formula; case; theory; remark; lower limit of log_10[R_uptake(Ru(0001))/R_uptake(SiO2)] at 150 °C; lower limit of log_10[R_uptake(Ru(0001))/R_uptake(SiO2)] at 250 °C; lower limit of log_10[R_uptake(Ru(0001))/R_uptake(SiO2)] at 350 °C; upper bound of log_10(r_Ru(0001)/r_SiO2), r = uptake rate, at 150 °C; upper bound of log_10(r_Ru(0001)/r_SiO2), r = uptake rate, at 250 °C; upper bound of log_10(r_Ru(0001)/r_SiO2), r = uptake rate, at 350 °C
bare Ru(0001) versus amorphous SiO2 with 4.1 OH per nm²; "initial uptake of tricarbonyl(1,3-cyclohexadiene)ruthenium after the inhibitor trimethoxy(propyl)silane (100 Pa; a full layer wherever it stays), precursor at 10 Pa"; transition-state theory on r2SCAN+rVV10 (no better than guessing on published processes); "this method missed its lab check on sticking probabilities; first steps on ideal surfaces, not a film's selectivity; one patch of a glass that a learned potential made; the limits are for a further step that takes 1 s or no time; the slab has a lower form; this approach missed its lab check on selectivity; uptake on Ru(0001) is rough; uptake on SiO2 may be too low"; -10.0; -8.2; -6.9; -2.2; 0.5; 0.2